| crystal | symmetry | case | theory | maximum site-projected spin moment [μB] |
|---|---|---|---|---|
| CdMn3Te4 | P-3m1 | at 3 GPa | optB86b-vdW | 3.883 |